[r2SCAN] In-Ga-O in the amorphous phase (In:Ga at. ratio 1:2), Ga atom (bonded to 4 O; 2.60 Å from the defect) at an O vacancy (charge +2; the missing O was bonded to 1 In and 2 Ga; nearest metals Ga at 1.8 Å, In at 2.1 Å, Ga at 2.6 Å, Ga at 3.2 Å and In at 3.3 Å) (remark: not checked against measurements; a learned potential made the glass; includes a lasting rearrangement of the glass; without the cell's charged background, about 0.2 eV higher per unit of positive charge; with the core hole its sign may differ): ΔEB(Ga 1s, initial state) with respect to the pristine-film Ga average = 0.87 eV, initial-state contribution to the Ga 1s binding energy shift, referenced to the same atom with no defect present = 0.57 eV
[RPBE//r2SCAN+rVV10] previously adsorbate-free (100) face of MgO loaded with 11.4 HBr per square nanometer, reaction HBr(g) → HBr(surface, split or whole), 1.41 nm² supercell (remark: not checked against measurements; a rebuilt layer, which a real surface needn't reach): mean energy change of the reaction on going from 8.5 nm⁻² to this coverage = 0.20 eV
[PBEsol on HSE06 geometries] α-quartz SiO2 (P3221), F on O's site next to S on O's site, charge 0, spin 1/2, about C1 symmetry, nucleus: F with 1 Si at 1.58 Å, part of the defect, 2.88 Å from the atom with the most spin (remark: this charge is never the stable one): ∫(ρ↑ − ρ↓) dV over the atom's Voronoi cell = 0.001 electrons
[r2SCAN] a-In–Ga–Zn–O with cation ratio In:Ga:Zn = 1:3:2, O atom (bonded to 1 Ga and 3 Zn; 3.45 Å from the defect) at an O vacancy (charge +2; the missing O was bonded to 2 Ga and 1 Zn; nearest metals Ga at 2.0 Å, Zn at 2.2 Å, Ga at 2.2 Å, Ga at 2.9 Å and Ga at 2.9 Å) (remark: such values missed their lab check; a learned potential made the glass): C_Q (e²qQ/h) of ¹⁷O = 4.56 MHz, quadrupolar asymmetry parameter ηQ = 0.46
[HISS] Si_In with added H near the a-HfO2/a-In2O3 interface, 3.1 Å deep in a-In2O3, measured from interface 1 (remark: one site in one model; includes a wider rearrangement of the stack; its depth differs with its charge; not checked against measurements): energy released on binding a free H atom, with the Fermi level at the valence-band maximum of amorphous In2O3 = 6.12 eV, binding energy with respect to atomic H (positive = exothermic binding) at EF = EV + Eg/2 of amorphous In2O3 = 4.64 eV
[r2SCAN ΔSCF] α-Al2O3, Ge substitutional on Al adjacent to a Cl substitutional on O, charge -2, atom: Al with 4 O at 1.84 to 2.37 Å, 2.5 Å from the defect (remark: such values missed their lab check, which had only other elements; less sure, as charge may have moved towards the hole): Al 2p binding energy shift with respect to the pristine bulk = -1.62 eV, screening contribution to the Al 2p binding-energy shift with respect to the pristine crystal = -0.61 eV
[r2SCAN+rVV10//rev-vdW-DF2] adsorbed COOH on Ru(0001) bearing 0.6 preadsorbed 4-isopropyltoluene (p-cymene) molecules per nm², 1.59 nm² cell, cymene: p-cymene (remark: the same calculation in rev-vdW-DF2 missed its lab check on clean surfaces; the clean surface's cell may differ in width): adsorption energy relative to that on the clean surface (positive = destabilized) = -0.13 eV
[r2SCAN+rVV10 on rescaled r2SCAN geometries] NiSi (Pnma), O trapped at a vacancy of Ni, O next to 3 Si (remark: not checked against measurements): binding energy Eb between the vacancy and the O interstitial (zero-point vibrations omitted, positive if binding is favourable) = 2.21 eV, zero-point-corrected vacancy binding energy E_bind of interstitial O (ZPE from r2SCAN, positive when binding is favorable) = 2.21 eV